Computed values

Q: What does r²SCAN give for B1-phase Zn₀.₆₇Mg₀.₃₃O with In occupying 8.33% of the cation sites and 4.17% of the cation sites vacant for charge compensation (fully relaxed Zn₂₆Mg₁₆In₄O₄₈ supercell, one special quasi-random structure) (remark: the same calculation in r2SCAN+rVV10 missed its lab check)?
A: The energy relative to the wurtzite phase is -2.1 meV per formula unit.

Task: estimate the HISS result for a Ti-on-Cd substitution (Ti_Cd) in cubic CdTe (overall spin moment 1 μB when the defect charge is +1, 2 μB when it is 0) (remark: such values missed their lab check).
Answer: relaxation energy (charge +1, from the geometry of charge 0) 0.31 eV, Huang Rhys factor (charge +1, from the geometry of charge 0) 20, effective phonon energy (charge +1, along the +1/0 configuration coordinate) 14 meV, relaxation energy (charge 0, from the geometry of charge +1) 0.31 eV, Huang Rhys factor (charge 0, from the geometry of charge +1) 21 and effective phonon energy (charge 0, along the +1/0 configuration coordinate) 14 meV